{"compound": "a free-standing (001) film of 10 cation layers cut from rutile (P42/mnm) TiO2", "system": "2×2 cell, with 4 HCl taken up on each face per 84 Å² cell", "method": "r2SCAN+rVV10", "remark": "not checked against measurements", "⟨d(Cl–cation)⟩ for surface Cl bound to 1 cation [angstrom]": 2.27, "⟨q_Bader⟩ for surface Cl coordinated by 1 cation [e]": -0.59, "mean cation–O bond length for 2-coordinate O at the surface [angstrom]": 1.81, "average Bader charge of 2-fold coordinated surface O [e]": -1.06, "mean bond distance from surface OH to its 2 neighbouring cations [angstrom]": 2.00, "avg. OH Bader charge (at the surface, bound to 2 cations) [e]": -0.62}
{"compound": "isolated slab with 8 metal-atom layers built from bulk P42/nmc Hf₀.₅Zr₀.₅O₂ in the (112) orientation", "system": "indexed on a 3.6 × 3.6 × 5.2 Å cell, Hf and Zr in alternate planes, with 3 HCl taken up on each face per 37 Å² cell", "method": "r2SCAN+rVV10", "remark": "not checked against measurements; it may have no barrier to the lower form; only metastable", "⟨d(Cl–cation)⟩ for surface Cl bound to 1 cation [angstrom]": 2.60, "⟨q_Bader⟩ for surface Cl coordinated by 1 cation [e]": -0.67, "mean cation–Cl bond length for 3-coordinate Cl at the surface [angstrom]": 2.71, "average Bader charge of 3-fold coordinated surface Cl [e]": -0.68, "mean cation–O bond length for 3-coordinate O at the surface [angstrom]": 2.07, "average Bader charge of 3-fold coordinated surface O [e]": -1.29}